First-principles data

r2SCAN+rVV10 with HSE06 band edges gives SrN$_6$(011) deposited on MnF$_2$(100) a ΔE$_v$ (SrN$_6$ relative to MnF$_2$) of -0.0472 eV and a ΔE$_c$ (SrN$_6$ relative to MnF$_2$) of 0.0493 eV.
r2SCAN+rVV10 with HSE06 band edges predicts that KMgH$_3$(110) deposited on InGaAs$_2$(112) [zincblende (110)] has a ΔE$_v$ (KMgH$_3$ relative to InGaAs$_2$) of -2.20 eV and a ΔE$_c$ (KMgH$_3$ relative to InGaAs$_2$) of 0.859 eV.